Simulation summary

1. RbKAl2Cl8 in R-3: r²SCAN+rVV10 electron density-of-states effective mass 0.43 m_0, effective density of states in the conduction band at room temperature 7.2e+18 cm^-3, energy difference between the first and second conduction bands 1.47 eV, effective mass of holes 11 m_0, valence-band density-of-states effective mass 20 m_0, effective density of states for holes at room temperature 2.2e+21 cm^-3
2. Ba₂MgAg₄In₃ in #115: r2SCAN meta-GGA σ_abs/V for a small spherical nanoparticle in water at λ = 400–700 nm 30 μm²/μm³, σ_abs/V for a small spherical nanoparticle in water at λ = 700–1350 nm 5.1 μm²/μm³